Computed values

Task: estimate the optB88-vdW result for trigonal NbWS3Se (space group P3m1) (remark: doubtful).
Answer: DOS near EF (about ±0.4 eV) 0.393 states/eV per atom

Q: What does PBEsol give for a neutral Tl-site vacancy in rhombohedral ZnTlGaO4 (space group R3m) (28-atom cell)?
A: The mean radial displacement of the defect's first coordination shell (positive outward) is 0.164 Å and the greatest distance moved by any host atom is 0.214 Å.

Task: estimate the PBEsol result for orthorhombic SnGe2WO8 (space group Cmm2).
Answer: cell length a 6.459 Å, cell length b 6.469 Å and c-axis lattice parameter 6.217 Å

Q: What does HSE06 give for a neutral Al-site vacancy in trigonal Ga3AlP3As (space group P3m1) (32-atom cell) (remark: doubtful: the moment doesn't fit the electron count, so bands are partly filled on this k-mesh)?
A: The theoretical largest Eg near the Fermi energy is 1.494 eV, the theoretical energy of the lowest unoccupied state relative to the highest occupied state is 0.000 eV, the total magnetic moment per cell is 0.511 μB and the largest single-site spin moment (m_max) is 0.052 μB.

Task: estimate the PBE+D3(BJ) result for a sheet of As2S3 (space group P-1) (2 layers).
Answer: average nearest-neighbor distance 2.285 Å, thickness between the outermost atoms 7.383 Å and average layer spacing d_avg 4.831 Å

Q: What does PBE give for Pd at the Ni position in hexagonal La7Ni3 (space group P6_3mc) (8.33% Pd)?
A: The DOS near EF (about ±0.4 eV) is 1.187 states/eV per atom.

Q: What does HSE06 give for a (110) slab of galena (lead sulfide) (8.5 Å film)?
A: The theoretical Eg (direct) is 2.128 eV.
In experiments on bulk PbS (rocksalt, Fm-3m), the smallest direct gap is 0.41 eV (300 K).

Q: What does PBEsol give for a neutral As-site vacancy (next to 4 In) in orthorhombic In3GaP2As2 (space group Amm2) (32-atom cell, from the pure elements)?
A: The E_f is 1.9 eV.

Q: What does PET-OMAD-S (machine-learned potential) give for GaAl3N3P (space group P3m1)?
A: The K0 is 147 GPa.

Q: What does r2SCAN give for neutral Cu at an interstitial site in trigonal MoSi3C4 (space group P3m1) (32-atom cell) (remark: doubtful: the average over energy may be far from the value at the Fermi level itself, and can even change the other way)?
A: The DOS near EF (about ±0.4 eV) is 0.319 states/eV per atom.

Q: What does PBEsol give for TiSnS2Se2 (space group C2/m) (remark: doubtful: it includes the strain energy of another functional's geometry)?
A: The ΔEf is -0.8 eV/atom.

Q: What does PBE give for Mg substituting for Na in K2NaAlF6 (space group Fm-3m) (1 in 4) (remark: doubtful)?
A: The total magnetic moment per cell is 0.406 μB and the largest single-site spin moment (m_max) is 0.022 μB.

Q: What does PBE give for a neutral Al-site vacancy in monoclinic ordered Ga0.5Al0.5 (space group C2/m) (36-atom cell, Al-rich) (remark: doubtful: it includes the strain energy of another functional's geometry)?
A: The E_f is -0.1 eV.

Q: What does PW91 give for V2CP MAX phase?
A: The DOS near EF (about ±0.4 eV) is 0.492 states/eV per atom.

Task: estimate the r2SCAN result for orthorhombic MgCdZn2O4 (space group Amm2).
Answer: ΔEf -1.8 eV/atom

Q: What does PBE0 give for a free-standing 2D crystal of monoclinic BiInTe3 (space group C2/m) (2 layers) (remark: doubtful: the cells may differ in a second way, such as a distortion that only some of them made, so their differences needn't come from the stated change)?
A: The electron affinity (EA) is 4.8 eV.